Computed values

bixbyite indium oxide, interstitial fluorine adjacent to substitutional hafnium on the indium site (F$_{i}$–Hf$_{In}$), charge +1, spin 1/2, on the In site with 6 O at a mean 2.19 Å, about C1 symmetry, nucleus: In with 6 O at 2.11 to 2.24 Å, 4.61 Å from the atom with the most spin by r2SCAN on HSE06 geometries (remark: a lower, rearranged state exists) => quadrupole coupling eQVzz/h of ¹¹⁵In 103 MHz, net spin on the atom (in its Voronoi cell) 0.001 electrons